Simulation summary

- (011)-oriented vanadium(III) oxide surface [Iba2], O termination above VO, O and 2 V, from the bulk band edges: r2SCAN+U EA 3.35 eV
- (100)-oriented barite-type barium selenate surface, O termination above Ba, from the bulk band edges: DFT-HSE06 EA 0.95 eV
- laihunite (Fe3Si2O8), (100) surface, O termination above FeSiO2, from the bulk band edges: r2SCAN+U EA 5.48 eV
- (001)-oriented In3SbS6 surface [P21/m], S termination above In, S and In, from the bulk band edges: DFT-HSE06 EA 4.51 eV
- (001)-oriented ordered FeSe1.5S0.5 surface [Pm], Se termination above Fe and S, from the bulk band edges: DFT-r2SCAN EA 4.26 eV
- (001)-oriented Na5Al3F14 surface [P4/mnc], half a layer of Na termination above F, from the bulk band edges: DFT-HSE06 EA -1.55 eV
- (110)-oriented vanadium dioxide surface [I4/m], O termination above V, from the bulk band edges: DFT-HSE06 EA 5.08 eV
- AgSn2TeS3 [R-3m], (01-15) surface, ending in half a plane of Sn over 2 S, from the bulk band edges: DFT-HSE06 EA 5.19 eV
- (40-1)-oriented Ag2HfTe3 surface [C2/m], Te termination above half a layer of Ag and Te, from the bulk band edges: DFT-HSE06 EA 4.09 eV
- (11-1)-oriented dilead molybdate surface [C2/m], Pb termination above O, from the bulk band edges: DFT-HSE06 EA 1.74 eV
- YAlCO [P63mc], (10-10) surface, ending in half a plane of Al2O2 over YC, from the bulk band edges: DFT-r2SCAN EA 2.06 eV
- SrCu3Sn4O12 [Im-3], (110) surface, ending in 2 O over O, from the bulk band edges: DFT-r2SCAN EA 4.50 eV
- (210)-oriented antiperovskite Ca3BiN surface [Pm-3m], half a layer of CaBi termination above Ca2N, from the bulk band edges: DFT-HSE06 EA 2.22 eV
- ScVPt2Sn2 [Pmn21], (011) surface, ending in Pt0.5Sn (out of ScPtSn) over VPtSn, from the bulk band edges: DFT-HSE06 EA 4.15 eV
- SrGaH5 [Pnma], (101) surface, ending in half a plane of H over 2 H, GaH, half a plane of H and Ga, from the bulk band edges: DFT-HSE06 EA 1.79 eV
- (100)-oriented Ba5ZrN4F2 surface [Amm2], half a layer of BaF2 termination above Ba2N, from the bulk band edges: DFT-r2SCAN EA 0.56 eV